Simulation summary

When BaHgBe2F8 (C2/m) is calculated with r2SCAN meta-GGA, the zz component of the Hg electric-field-gradient tensor in its principal axis system is -19.6 ×10²¹ V/m² and the EFG asymmetry parameter η at the Hg site is 0.63.
We ran r2SCAN meta-GGA on Fe2Rh9Ir (P4/mmm) and found that its zz component of the Ir electric-field-gradient tensor in its principal axis system is -2.85 ×10²¹ V/m², its EFG asymmetry parameter η at the Ir site is 0.00, its magnitude of the Ir quadrupole coupling constant is 56.3 MHz and its highest-frequency Ir NQR line is 28.2 MHz.
We ran r2SCAN meta-GGA on Y3Mg3Au2Al (P-62m) and found that its zz component of the Au electric-field-gradient tensor in its principal axis system is 18.6 ×10²¹ V/m², its EFG asymmetry parameter η at the Au site is 0.00, its magnitude of the Au quadrupole coupling constant is 245 MHz and its highest-frequency Au NQR line is 123 MHz.
When CsHgInF6 (Imma) is calculated with r2SCAN meta-GGA, the zz component of the Hg electric-field-gradient tensor in its principal axis system is 22.9 ×10²¹ V/m² and the EFG asymmetry parameter η at the Hg site is 0.51.
We ran r2SCAN+rVV10 on C12H12HgI2N2 (P-1) and found that its zz component of the Hg electric-field-gradient tensor in its principal axis system is 18.2 ×10²¹ V/m², its EFG asymmetry parameter η at the Hg site is 0.27, its magnitude of the Hg quadrupole coupling constant is 171 MHz and its highest-frequency Hg NQR line is 86.3 MHz.
We ran r2SCAN meta-GGA on LaIr4Zn8 (I4/mmm) and found that its zz component of the Ir electric-field-gradient tensor in its principal axis system is -29.3 ×10²¹ V/m² and its EFG asymmetry parameter η at the Ir site is 0.26.
We ran r2SCAN meta-GGA on CaBiIrO6 (P-31c) and found that its zz component of the Bi electric-field-gradient tensor in its principal axis system is 1.51 ×10²¹ V/m².
We ran r2SCAN meta-GGA on Ti12PtIn3 (P4/mmm) and found that its zz component of the Pt electric-field-gradient tensor in its principal axis system is 9.93 ×10²¹ V/m² and its EFG asymmetry parameter η at the Pt site is 0.00.